Simulation summary

- PdAgSn6 in R-3: PET-OMat-S (machine-learned potential) lowest ω_opt(Γ) (< 0 if imaginary) 42.37 1/cm
- Nb4Pb3 in I4/mmm: PET-OMat-S (machine-learned potential) lowest ω_opt(Γ) (< 0 if imaginary) 39.14 1/cm
- HfVMo2N2 in Amm2: PBEsol lowest ω_opt(Γ) (< 0 if imaginary) -61.79 1/cm
- Pb4GeSTe4 in I4mm: PET-OMat-S (machine-learned potential) lowest ω_opt(Γ) (< 0 if imaginary) -72.63 1/cm
- C5H5FBrN in P2_1/m: PET-MAD-S 1.6+D3(BJ) (machine-learned potential) lowest ω_opt(Γ) (< 0 if imaginary) 34.50 1/cm
- CsGeH in P2_1/m: PET-MAD-S 1.6 (machine-learned potential) lowest ω_opt(Γ) (< 0 if imaginary) 47.51 1/cm
- Ti2W5 in Fmmm: PET-OMat-S (machine-learned potential) lowest ω_opt(Γ) (< 0 if imaginary) 46.10 1/cm
- BaCaCu2As2 in P-3m1: PET-OMAD-S (machine-learned potential) lowest ω_opt(Γ) (< 0 if imaginary) 78.09 1/cm
- Ga2B4AsSb5 in Pmm2: PBEsol lowest ω_opt(Γ) (< 0 if imaginary) 45.69 1/cm
- Pd5Mn2Sb in I4/mmm: PET-OMat-S (machine-learned potential) (remark: not the ground state) lowest ω_opt(Γ) (< 0 if imaginary) 83.03 1/cm
- Mo3Si5C8 in P3m1: MACE-MPA-0 (machine-learned potential) lowest ω_opt(Γ) (< 0 if imaginary) 54.20 1/cm
- ZnInPSe in R3m: BLYP lowest ω_opt(Γ) (< 0 if imaginary) 54.46 1/cm
- HfZrCo4 in F-43m: SevenNet-l3i5 (machine-learned potential) lowest ω_opt(Γ) (< 0 if imaginary) 102.9 1/cm
- BeMg2Te3 in Cmc2_1: PET-OMAD-S+D3(BJ) (machine-learned potential) lowest ω_opt(Γ) (< 0 if imaginary) 40.89 1/cm
- Mg2ScCd in I4/mmm: PET-OMat-S (machine-learned potential) lowest ω_opt(Γ) (< 0 if imaginary) 63.52 1/cm
- SrPdP2O6 in R3: PBEsol lowest ω_opt(Γ) (< 0 if imaginary) 46.02 1/cm
- PbLa2O4 in Fd-3m: MACE-MPA-0 (machine-learned potential) lowest ω_opt(Γ) (< 0 if imaginary) 50.20 1/cm
- AgCuS (silver copper sulfide) in Cmcm, (001) in-plane biaxial strain of -3%: PBEsol+D3 (remark: doubtful: it relaxed to a cell whose proportions differ from the given one's by over 8%) lowest ω_opt(Γ) (< 0 if imaginary) 38.89 1/cm
- Ti2W2AgCu5 in P4mm: PET-OMat-S (machine-learned potential) lowest ω_opt(Γ) (< 0 if imaginary) -68.23 1/cm
- C4H4I2CdN2 in C2/c: r²SCAN+D3(BJ) lowest ω_opt(Γ) (< 0 if imaginary) 25.08 1/cm, mean high-frequency relative permittivity 3.720, direction-averaged n(0) 1.929
- anti-NiAs-type rhodium monoboride: MACE-MPA-0 (machine-learned potential) lowest ω_opt(Γ) (< 0 if imaginary) 170.1 1/cm
- NaZr2Cl6 in P-31m: SevenNet-0 (machine-learned potential) lowest ω_opt(Γ) (< 0 if imaginary) -51.50 1/cm
- C5H4Cl2OS2 in C2/c: HSE06+D3(BJ) lowest ω_opt(Γ) (< 0 if imaginary) 50.12 1/cm
- Nb11V in Cmmm: PET-OMat-S (machine-learned potential) lowest ω_opt(Γ) (< 0 if imaginary) 99.48 1/cm
- CuGaSi2O6 in R3: PBEsol lowest ω_opt(Γ) (< 0 if imaginary) 101.7 1/cm
- KIrTe2 in P-3m1: PBEsol lowest ω_opt(Γ) (< 0 if imaginary) 89.88 1/cm
- MnCrP2 in P63/mmc: HSE06 (remark: doubtful) lowest ω_opt(Γ) (< 0 if imaginary) -80.97 1/cm
- BaYZn2Ga2 in P-3m1: SevenNet-l3i5 (machine-learned potential) lowest ω_opt(Γ) (< 0 if imaginary) 51.66 1/cm
- NaScS2 in R-3m, +1.5% strain applied along the [11-20] axis: PBEsol lowest ω_opt(Γ) (< 0 if imaginary) 141.2 1/cm, mean high-frequency relative permittivity 6.253, direction-averaged n(0) 2.501
- TaWAl10 in P312: EAM (force field) lowest ω_opt(Γ) (< 0 if imaginary) 35.99 1/cm
- NiAg in Pmma: HISS (remark: doubtful: the cell isn't fully relaxed) lowest ω_opt(Γ) (< 0 if imaginary) 73.28 1/cm
- Fe4CoPd2Ni in P4/mmm: MACE-MPA-0 (machine-learned potential) lowest ω_opt(Γ) (< 0 if imaginary) 95.80 1/cm